Computed values

Crystal	System	Method	Remark	Result
volume diffusion of silver in ruthenium	-	PBEsol	the same calculation in r2SCAN missed its lab check	activation enthalpy of diffusion, including any defect formation enthalpy 5.11 eV
S diffusion along the coincidence interface of Ir(111) with bcc Ta(110)	matched at 6:5 surface cells, rotated by 19.5°, Ta strained by 0.8% and -1.3%	r2SCAN	this method missed its lab check; an idealized interface; metastable, as the host can rebuild around the defect; the defect probably lies lower away from the interface	sum of migration energy along [-101] and any defect formation energy 0.54 eV; sum of migration energy along [1-21] and any defect formation energy 0.54 eV
Cu diffusion along the coincidence interface of Ru(0001) with N-terminated WC-type TaN(0001)	matched at 16:13 surface cells, rotated by 13.9°, TaN strained by 2.2% and 2.2%	RPBE	the same calculation in r2SCAN missed its lab check; an idealized interface; not relaxed in its magnetic state	sum of migration energy along [2-1-10] and any defect formation energy 2.34 eV; sum of migration energy along [01-10] and any defect formation energy 2.34 eV; activation energy in the easiest direction minus the bulk value -2.10 eV; Q_gb − Q_v + E_seg (minimum over directions, E_seg < 0 for segregation) -2.94 eV
in-plane Mo diffusion along the coincidence interface between Rh(111) and Si-terminated 3C-SiC(111)	matched at 4:3 surface cells, rotated by 30°, SiC strained by 0.7% and 0.7%	PBEsol	the same calculation in r2SCAN missed its lab check; an idealized interface	sum of migration energy along [-101] and any defect formation energy 3.78 eV; sum of migration energy along [1-21] and any defect formation energy 3.78 eV; activation energy in the easiest direction minus the bulk value -0.45 eV; Q_gb − Q_v + E_seg (minimum over directions, E_seg < 0 for segregation) -0.53 eV
Si diffusion along the Σ5 (001) twist grain boundary in bcc Mo	-	RPBE	the same calculation in r2SCAN missed its lab check	sum of migration energy along [310] and any defect formation energy 2.44 eV; sum of migration energy along [-130] and any defect formation energy 2.44 eV; activation energy in the easiest direction minus the bulk value -1.35 eV; Q_gb − Q_v + E_seg (minimum over directions, E_seg < 0 for segregation) -2.22 eV
O diffusion within the Σ5 symmetric tilt grain boundary with (210) boundary plane and [001] tilt axis in fcc Cu	-	r2SCAN	this method missed its lab check	sum of migration energy along [001] and any defect formation energy 0.34 eV; sum of migration energy along [1-20] and any defect formation energy 0.67 eV; activation energy in the easiest direction minus the bulk value -0.25 eV; Q_gb − Q_v + E_seg (minimum over directions, E_seg < 0 for segregation) -1.39 eV
In diffusion along the coincidence interface of Ru(0001) with Ti-terminated TiN(111)	matched at 16:13 surface cells, rotated by 13.9°, TiN strained by 0.3% and 0.3%	PBEsol	the same calculation in r2SCAN missed its lab check; an idealized interface	sum of migration energy along [2-1-10] and any defect formation energy 4.02 eV; sum of migration energy along [01-10] and any defect formation energy 4.02 eV; activation energy in the easiest direction minus the bulk value -1.03 eV; Q_gb − Q_v + E_seg (minimum over directions, E_seg < 0 for segregation) -1.86 eV
interfacial diffusion of H at the Ir(111)/TaN(0001) coincidence interface with N-terminated WC-type TaN	matched at 16:13 surface cells, rotated by 13.9°, TaN strained by 2.7% and 2.7%	RPBE	the same calculation in r2SCAN missed its lab check; an idealized interface	sum of migration energy along [-101] and any defect formation energy 1.29 eV; sum of migration energy along [1-21] and any defect formation energy 1.29 eV; activation energy in the easiest direction minus the bulk value 0.98 eV; Q_gb − Q_v + E_seg (minimum over directions, E_seg < 0 for segregation) -0.62 eV
volume diffusion of nitrogen in iridium	-	r²SCAN+rVV10	the same calculation in r2SCAN missed its lab check	activation enthalpy of diffusion, including any defect formation enthalpy 2.28 eV
lateral B diffusion within the coincidence-lattice interface of Cu(111) on Ti-terminated TiN(111)	matched at 4:3 surface cells, rotated by 30°, TiN strained by -2.4% and -2.4%	RPBE	the same calculation in r2SCAN missed its lab check; an idealized interface	sum of migration energy along [-101] and any defect formation energy 0.63 eV; sum of migration energy along [1-21] and any defect formation energy 0.63 eV; activation energy in the easiest direction minus the bulk value -0.25 eV; Q_gb − Q_v + E_seg (minimum over directions, E_seg < 0 for segregation) -1.50 eV
ruthenium diffusion along the CSL heterointerface of Rh(111) and Al-terminated α-phase Al2O3(0001)	matched at 3:1 surface cells, rotated by 30°, Al2O3 strained by -2.2% and -2.2%	RPBE	the same calculation in r2SCAN missed its lab check; an idealized interface; not relaxed in its magnetic state; the cell's two interfaces act on each other across the thin layer	sum of migration energy along [-101] and any defect formation energy 2.90 eV; sum of migration energy along [1-21] and any defect formation energy 2.90 eV; activation energy in the easiest direction minus the bulk value -0.86 eV; Q_gb − Q_v + E_seg (minimum over directions, E_seg < 0 for segregation) -0.96 eV
Hf diffusion in bulk Rh	-	PBEsol	the same calculation in r2SCAN missed its lab check	activation enthalpy of diffusion, including any defect formation enthalpy 3.87 eV
nitrogen diffusing along a symmetric Σ3 (111)[1-10] tilt grain boundary in BCC tantalum	-	RPBE	the same calculation in r2SCAN missed its lab check	sum of migration energy along [1-10] and any defect formation energy 2.22 eV; sum of migration energy along [11-2] and any defect formation energy 2.22 eV; activation energy in the easiest direction minus the bulk value 0.83 eV; Q_gb − Q_v + E_seg (minimum over directions, E_seg < 0 for segregation) 0.22 eV
B diffusion along the Σ13 (510)[001] symmetric tilt grain boundary in bcc W	-	RPBE	the same calculation in r2SCAN missed its lab check	sum of migration energy along [001] and any defect formation energy 2.90 eV; sum of migration energy along [1-50] and any defect formation energy 4.11 eV; activation energy in the easiest direction minus the bulk value 1.33 eV; Q_gb − Q_v + E_seg (minimum over directions, E_seg < 0 for segregation) -3.04 eV
H diffusion along the coincidence interface of Mo(001) with TiN(001)	matched at 8:9 surface cells, rotated by 45°, TiN strained by -0.7% and -0.7%	RPBE	the same calculation in r2SCAN missed its lab check; an idealized interface	sum of migration energy along [010] and any defect formation energy 0.47 eV; sum of migration energy along [-100] and any defect formation energy 0.47 eV; activation energy in the easiest direction minus the bulk value 0.31 eV; Q_gb − Q_v + E_seg (minimum over directions, E_seg < 0 for segregation) -0.40 eV
S diffusion along the coincidence interface of Ir(111) with O-terminated α-quartz SiO2(0001)	matched at 13:4 surface cells, rotated by 13.9°, SiO2 strained by -0.4% and -0.4%	RPBE	the same calculation in r2SCAN missed its lab check; an idealized interface	sum of migration energy along [-101] and any defect formation energy 1.77 eV; sum of migration energy along [1-21] and any defect formation energy 1.77 eV; activation energy in the easiest direction minus the bulk value -0.86 eV; Q_gb − Q_v + E_seg (minimum over directions, E_seg < 0 for segregation) -3.74 eV
N diffusion along the coincidence interface of Mo(110) with N-terminated WC-type TaN(0001)	matched at 15:14 surface cells, rotated by 0.4°, TaN strained by 1.4% and -0.7%	PBEsol	the same calculation in r2SCAN missed its lab check; an idealized interface	sum of migration energy along [-111] and any defect formation energy 2.35 eV; sum of migration energy along [1-12] and any defect formation energy 2.35 eV; activation energy in the easiest direction minus the bulk value 1.56 eV; Q_gb − Q_v + E_seg (minimum over directions, E_seg < 0 for segregation) -0.47 eV
S diffusion along the coincidence interface of Cu(111) with Ta-terminated trigonal Ta2N(0001)	matched at 13:9 surface cells, rotated by 13.9°, Ta2N strained by -1.2% and -1.2%	r2SCAN	this method missed its lab check; an idealized interface	sum of migration energy along [-101] and any defect formation energy 1.71 eV; sum of migration energy along [1-21] and any defect formation energy 1.71 eV; activation energy in the easiest direction minus the bulk value 0.24 eV; Q_gb − Q_v + E_seg (minimum over directions, E_seg < 0 for segregation) -0.89 eV
in-plane B diffusion along the coincidence interface between Ir(111) and Si-terminated 3C-SiC(111)	matched at 4:3 surface cells, rotated by 30°, SiC strained by 1.9% and 1.9%	RPBE	the same calculation in r2SCAN missed its lab check; an idealized interface	sum of migration energy along [-101] and any defect formation energy 1.99 eV; sum of migration energy along [1-21] and any defect formation energy 1.99 eV; activation energy in the easiest direction minus the bulk value -0.27 eV; Q_gb − Q_v + E_seg (minimum over directions, E_seg < 0 for segregation) -1.32 eV